| crystal | system | theory | remark | result |
|---|---|---|---|---|
| vacancy-compensated, anion-doped Pca2₁ Hf0.5Zr0.5O2 with N on 3.12% of anion sites and 1.56% of O sites empty | unstressed, one Hf16Zr16O61N2 special quasi-random structure, single-domain, long axis labelled 1, positive 3 along the polarization relative to the fluorite parent phase | DFT-r2SCAN | not checked against measurements | e33 -1.02 C/m2; e31 -1.55 C/m2; e32 -1.44 C/m2; e15 -0.23 C/m2; e24 0.65 C/m2 |
| polar orthorhombic (Pca21) Hf0.5Zr0.5O2 with Be on 6.25% of the cation sites and compensating vacancies on 3.12% of the O sites | unstressed, one Hf15Zr15Be2O62 special quasi-random structure, single-domain, long axis labelled 1, positive 3 along the polarization relative to the fluorite parent phase | DFT (LDA) | not checked against measurements | e33 -0.58 C/m2; e31 -0.35 C/m2; e32 -0.86 C/m2; e15 0.12 C/m2; e24 0.86 C/m2 |
| polar orthorhombic (Pca21) Hf0.5Zr0.5O2 with Cr on 12.5% of the cation sites and compensating vacancies on 3.12% of the O sites | stress-free, one quasi-random Hf14Zr14Cr4O62 cell, single domain, axis 1 the long one and 3 along the polarization as counted from fluorite | DFT-HSE06 | not checked against measurements | e33 -2.07 C/m2; e31 -1.78 C/m2; e32 -1.45 C/m2; e15 -0.27 C/m2; e24 0.38 C/m2 |
| B-doped wurtzite GaN with B on 8.33% of cation sites | (0001) monodomain film, in-plane biaxial strain +3%, a single quasi-random Ga44B4N48 configuration | DFT (LDA) | not checked against measurements | e33 1.12 C/m2; e31 -0.15 C/m2; e15 -0.10 C/m2; piezoelectric stress constant e31,f of a clamped thin film -0.43 C/m2 |